compound	symmetry	functional	energy of formation [eV per atom]	experiment
AuYZn3	P21/m	r2SCAN	-0.47	-
SiY2Zn16	R3m	r2SCAN	-0.25	-
CuMgPdPt	F-43m	r2SCAN	-0.52	-
MnRh2Sr2	Immm	r2SCAN	-0.28	-
MgPdTe	Pnma	r2SCAN	-0.69	-
Al2Hf3InNiRh2	Amm2	r2SCAN	-0.77	-
Co2Fe8Si	C2/m	r2SCAN	-0.12	-
S4Se2TiW2	P3m1	r2SCAN+rVV10	-0.94	-
BSc3Tl	Pm-3m	r2SCAN	-0.44	-
Au4Cu2Pd5	C2/m	r2SCAN	-0.09	-
AuKTe2	P4/mbm	r2SCAN+rVV10	-0.58	-
KCu2PdBr8	P-1	r2SCAN+U+rVV10	-0.59	-
K2Ce2MgSe6	C2/m	r2SCAN+rVV10	-1.68	-
Ba2MgZrSe5	Cmc21	r2SCAN+rVV10	-1.92	-
Ag4AuZn2	Pbam	r2SCAN	-0.02	-
VSn	I4/mmm	r2SCAN	-0.05	-
PdScZn2	Fm-3m	r2SCAN	-0.56	-
FOSc	Fddd	r2SCAN	-4.04	-
I2O8Pu	P21/c	r2SCAN+rVV10	-1.23	-
CrLi2N3Sr	Pbca	r2SCAN	-0.93	-
Be2Cl8CsSb	R-3	r2SCAN+rVV10	-1.60	-
As4Co6Y	P-6m2	r2SCAN	-0.36	-
CrP	P-6m2	r2SCAN	-0.39	CrP (Pnma): formation enthalpy = -106.7 kJ/mol (298 K, relative to red phosphorus)
Ag3Pt4	Cm	r2SCAN	0.01	-
AsSn4Te7	P-3m1	r2SCAN+rVV10	-0.19	-
CaCu2Y	P4/mmm	r2SCAN	-0.12	-
BaO6PtSe	P312	r2SCAN	-1.34	-
Ca2Cu5Zn5	Pmmm	r2SCAN	-0.22	-
Sc6RhIr5	Cmmm	r2SCAN	-1.12	-
AuHfNiRh	Pmmm	r2SCAN	-0.64	-
InLaPdPt	P-3m1	r2SCAN	-0.95	-
RhYZn	P-62m	r2SCAN	-0.74	-